PBEsol+D3(BJ) run on C22H12S2 [#4] finished: m_h* (harmonic average over directions) = 2.035 m0
DFT (PBEsol) run on KCO2H [Cmcm], +2% biaxial strain in the (100) plane finished: strong-absorption onset (α = 10 μm⁻¹) = 5.556 eV, spectral reflectance at 589 nm = 5.399 %, n at 589 nm = 1.605, extinction coefficient k at 589 nm = 0.000, n at 193 nm = 1.495, extinction coefficient k at 193 nm = 0.673
DFT (PBEsol) run on NiVLa2O6 [#148], -0.5% biaxial strain in the (0001) plane (remark: not the ground state) finished: net magnetic moment μ = 0.2 μB/atom
r2SCAN meta-GGA run on AlGa2As3 [#36], Cmc21 order with 33% unlike pairs finished: volume per atom = 23 Å³ per atom
rev-vdW-DF2 run on Bi4Ag2Ba [#65] (remark: doubtful) finished: DOS within ~0.2 eV of E_F = 0.470 states/eV per atom
BLYP run on AlCr4N3 [#194] (remark: doubtful: it includes the strain energy of another functional's geometry) finished: formation energy from the elements = -0.5 eV atom⁻¹
r2SCAN+D3(BJ) run on β1-Cu3Al [Fm-3m], -1.5% biaxial strain in the (110) plane finished: DOS within ~0.2 eV of E_F = 0.251 states/eV per atom, average v_F = 12.31 10⁵ m/s
LAK run on ZrPdAuTl [F-43m] finished: DOS within ~0.2 eV of E_F = 0.388 states/eV per atom, average v_F = 6.606 10⁵ m/s